Computed values

| crystal | space group | case | functional | remark | result |
|---|---|---|---|---|---|
| Cu₃Ge | P6̄m2, #187 | neutral antisite copper on the germanium sublattice, supercell size: 36 atoms, chemical potential limit: Cu-rich | r2SCAN | doubtful: it includes the strain energy of another functional's geometry | formation energy -0.42 eV |
| Cu₂S₂Sr | I4/mmm, #139 | - | BLYP | - | formation energy from the elements -0.90 eV/atom |